Calculated properties

cubic AcH2 (110) on a C15 LuIr2 (110) substrate / r2SCAN+rVV10 / work of separation per unit area 2.99 J m⁻² / shortest nearest-neighbor distance across the interface 1.64 Å / work function of AcH2 minus that of LuIr2 -2.91 eV
cubic InP (100)/cubic CdSe (100) interface, coincidence cell 4 / r2SCAN+rVV10 / VBO (InP − CdSe) 0.05 eV
Nb in Ni at 900 K / DFT-r2SCAN / ΔG_seg at grain boundaries -0.601 eV / solute segregation energy at the strongest trapping site -0.719 eV / volume change per solute atom 6.875 Å³
hexagonal BN (0001) contacted by fcc Pd (111) / r2SCAN+rVV10 with HSE06 band edges (remark: this method failed a lab check: a barrier's change between two metals on one substrate) / n-type barrier height 3.01 eV / p-type barrier height 2.51 eV
F-43m InAs(110) on Pnma GeS(100) / r2SCAN+rVV10 / work of separation per unit area 0.32 J m⁻² / shortest nearest-neighbor distance across the interface 3.11 Å / interfacial dipole -0.01 eV
P in place of Ge or Si at the interface of Si0.5Ge0.5 on Si(110), 1.19×10¹⁴ per cm² / DFT-HSE06 (remark: the alloy is an ordered stand-in) / E_seg (from bulk Si) 0.00 eV / energy of segregation to the interface from within Si0.5Ge0.5 -0.01 eV / transfer energy from bulk Si to bulk Si0.5Ge0.5 0.01 eV
tetragonal ZnCN2 (110)/monazite-type LaVO4 (011) interface / r2SCAN+rVV10 with HSE06 band edges / VBO (ZnCN2 − LaVO4) 1.08 eV / CBO (ZnCN2 − LaVO4) 0.88 eV
a-TaO1.52N0.65/4H-SiC stack / r2SCAN with hybrid band edges (remark: a learned potential made the glass) / VBO (4H-SiC − TaO1.52N0.65) 0.957 eV